{"formula": "triclinic SrCa₃Zn₂W₂O₁₂", "sg": "#1", "xc": "LDA", "remark": "doubtful", "electron effective mass [m₀]": 1.93}
{"formula": "monoclinic In₄Ga₂P₃As₃", "sg": "#8", "xc": "TPSS", "average volume per atom [Å³/atom]": 26}
{"formula": "trigonal VNbN₂", "sg": "#156", "case": "(11-20) face, slab thickness = 7.8 Å", "xc": "PBE", "specific surface energy [J m⁻²]": 1.4}
{"formula": "monoclinic Ga₄TeSeS₂", "sg": "#6", "xc": "PET-OMAD-S (machine-learned potential)", "highest phonon frequency at q = 0 for the cell used in the calculation [cm⁻¹]": 354.4}
{"formula": "4H-Ag", "sg": "#194", "case": "(0001) face, slab thickness = 11.7 Å", "experimental value": "Ag (Fm-3m): mean surface energy = 1.13 J/m² (solid-vapor interface)", "xc": "LDA", "remark": "doubtful: it includes the strain energy of another functional's geometry", "specific surface energy [J m⁻²]": 1.2}
{"formula": "monoclinic ScInGa₃AlN₆", "sg": "#8", "xc": "PBEsol", "remark": "doubtful", "hole conductivity effective mass (directional harmonic mean) [m₀]": 1.264}
{"formula": "NaCl", "experimental value": "longitudinal speed of sound = 4.51 km/s (halite, 298 K, isotropic average from elastic moduli), transverse speed of sound = 2.591 km/s (NaCl structure, polycrystal, derived from elastic constants and density, VRH average), Debye temperature = 281 K (representative value)", "xc": "TPSS", "polycrystalline P-wave velocity [km s⁻¹]": 4.327, "polycrystalline transverse sound velocity [km s⁻¹]": 2.550, "elastic Debye temperature θ_D [K]": 296.1}
{"formula": "monoclinic ScInGaN₃", "sg": "#11", "xc": "PBE", "cell length a [Å]": 5.570, "b lattice parameter [Å]": 3.203, "unit-cell edge length c [Å]": 7.718, "ρ [g cm⁻³]": 6.549, "average nearest-neighbor distance [Å]": 2.205, "cell angle beta (conventional cell) [deg]": 90.04}
{"formula": "monoclinic YAlScGaN₄", "sg": "#8", "xc": "LDA", "remark": "doubtful: it includes the strain energy of another functional's geometry", "excess enthalpy over a mechanical mixture of Cm Y₂ScGaN₄ and Cm Al₂ScGaN₄ [meV/atom]": 78.89}
{"formula": "monoclinic Ga₈Se₅S₃", "sg": "#8", "case": "two-dimensional structure, 2L", "xc": "PBE+D3(BJ)", "average nearest-neighbor distance [Å]": 2.411, "vertical distance between the top and bottom atoms [Å]": 12.81, "mean spacing of neighbouring layers [Å]": 7.893}
{"formula": "diamond-cubic Ge", "sg": "Fd-3m", "case": "(110) surface, 10.2 Å film, hydrogen-capped", "xc": "r2SCAN", "ionization energy [eV]": 4.6}
{"formula": "monoclinic Si₃GeO₈", "sg": "#5", "xc": "r2SCAN", "electron effective mass [m₀]": 0.57}